DFT results

GGA-PBEsol predicts that self-diffusion within the plane of the (10-12)[1-210] symmetric tilt grain boundary of Ti (hcp) (remark: the same calculation in r2SCAN missed its lab check; not relaxed in its magnetic state) has a vacancy formation energy of Ti of 1.29 eV.

r²SCAN on r²SCAN+rVV10 geometries gives a free-standing HfO2 slab (parent phase: monoclinic P21/c, orientation: (110), cation layers: 8) (with 3 × (O replaced by NH) on each face per 38 Å² cell) (remark: not checked against measurements) a γ_surf (mean of both faces, relative to the crystal and free NH3 and H2O at 0 K) of 3.18 J/m², a relative energy ΔE with the bulk m-phase (P21/c) and isolated NH3 and H2O at 0 K as reference states of 938.8 meV per cation and a ΔE per O → NH substitution vs. the bare slab (NH3 in, H2O out, negative if favorable) of 1.194 eV.